DFT results

Formula; Symmetry; System; Functional; Remark; Result
GeSc2Se2Te2; R-3m; -; rVV10; -; density of states within about 0.2 eV of the Fermi level 0.808 states/eV per atom
γ-MoC; -; shear strain of +1.5% between the [11̄00] and [112̄0] directions; PW91; -; "density of states within about 0.2 eV of the Fermi level 0.213 states/eV per atom; mean Fermi velocity 5.565 10⁵ m/s"
Ba2BiTaO6; P4/mmm; at 8 GPa; DFT-LDA; doubtful; density of states within about 0.2 eV of the Fermi level 0.107 states/eV per atom
Na₂Ga; I4/mcm; -; r2SCAN meta-GGA; -; density of states within about 0.2 eV of the Fermi level 0.373 states/eV per atom